Calculated properties

HfTe (space group I41md, no. 109), shear strain of +6.75% between the [110] and [001] directions / HSE06 / energy relative to the unstrained cell: 18.12 meV/atom / shear stress: 3.878 GPa
YAuZnAl2 (space group I4mm, no. 107) / PBEsol (remark: without LO-TO splitting) / top optical phonon: 309 cm-1
NiCu2Sn4 (space group C2/m, no. 12), ε_[001] = +1%, uniaxial / PBEsol / volume: 19 Å³/atom
Hf3Ni6Zn2Ga (space group Immm, no. 71) / OFR2 (remark: doubtful: it includes the strain energy of another functional's geometry) / energy of formation: -0.5 eV/atom
VFeIrNi (space group P-1, no. 2) / r2SCAN (remark: doubtful) / density of states within about 0.4 eV of the Fermi level: 0.528 states/eV per atom / spin polarisation near the Fermi level: -57.02 % / largest spin moment on one atom: 2.825 μB
RbHgScF6 (space group P312, no. 149), ε_[11-20] = -2.4%, uniaxial / PET-OMat-S+D3(BJ) (machine-learned potential) / volume: 19 Å³/atom
1T-platinum(IV) selenide, shear strain of +0.75% between the [11-20] and [0001] directions / HSE06+D3(BJ) (remark: doubtful: it relaxed to a cell whose proportions differ from the given one's by over 8%) / density of states within about 0.2 eV of the Fermi level: 0.178 states/eV per atom / mean Fermi velocity: 3.904 10⁵ m/s / energy relative to the unstrained cell: 0.196 meV/atom / shear stress: 0.466 GPa
Hf3Ni2Cu (space group P4/mmm) / HSE06 / volume: 16 Å³/atom
ordered Zn0.2Cd0.8S0.4Se0.6 (space group R3m, no. 160), (0001)-plane biaxial strain: +1% / PBEsol / energy relative to the unstrained cell: 1.425 meV/atom / mean in-plane stress, positive in tension: 0.888 GPa
ordered Cs0.5Rb0.5H2P (space group Pm, no. 6) / LDA / energy of formation: -0.4 eV/atom
NbPtGe (space group P63mc), on the lattice of ZrPtGe / PBEsol / resistivity times mean free path, ρλ (along c): 8.963 10⁻¹⁶ Ω m²
MgO (space group P42/mnm), -1.5% uniaxial strain along [110] / rigid-ion Morse (force field) / energy relative to the unstrained cell: 0.699 meV/atom / uniaxial stress, positive in tension: -1.151 GPa
AgInSe2O8 (space group C2/m, no. 12) / PBEsol (remark: doubtful) / hole mass (harmonic mean over directions): 3.417 m_e
YNi2P2 (space group P-3m1, no. 164) / PBEsol / resistivity times mean free path, ρλ (along c): 12.50 10⁻¹⁶ Ω m²
TaMn (space group Pm-3m, no. 221) / r2SCAN / energy of formation: -0.1 eV/atom
Ga2Se2Te (space group I41md, no. 109), (110)-plane biaxial strain: -1.5% / r2SCAN / computed smallest direct gap: 2.102 eV
ordered SnS0.25Se0.25Te0.5 (space group R3m, no. 160), (11-20)-plane biaxial strain: +3.6% / LDA (remark: doubtful: the gap is so narrow that the bands may be crossed or inverted) / computed band gap: 0.1 eV
Cd3Sn2Te5 (space group C2/m, no. 12) / PET-OMAD-S (machine-learned potential) / lowest optical phonon at the zone centre (negative if imaginary): 32.04 cm⁻¹
ordered In0.5Al0.5P0.75Sb0.25 (space group R3m, no. 160) / mBEEF / mean electron mass: 0.13 m_e
copper aluminum selenide (space group Pm, no. 6), under 0.5 GPa pressure / LDA / computed band gap: 1.0 eV; vs experimental value: CuAlSe2 (chalcopyrite, I-42d) at ambient pressure: band gap = 2.71 eV
Sr3BN3 (space group P4/mmm, no. 123) / PBEsol / lowest optical phonon at the zone centre (negative if imaginary): 69.69 cm⁻¹ / mean lattice thermal conductivity at 300 K: 4.612 W/(m K) / lattice thermal conductivity across the c axis at 300 K: 5.360 W/(m K) / mean lattice thermal conductivity at 300 K with a single isotope of each element: 4.628 W/(m K)
AgAlGeS4 (space group I-4, no. 82) / PBEsol (remark: without LO-TO splitting) / top optical phonon: 428 cm-1
vanadium oxymonochloride (space group Pmmn, no. 59) / HSE12 / largest spin moment on one atom: 1.656 μB; vs experimental value: ordered moment = 1.48 μB (orthorhombic, for V, 4 K)
ordered Mg0.5Zn0.5SiAs2 (space group Pc, no. 7) / r2SCAN / mean electron mass: 0.31 m_e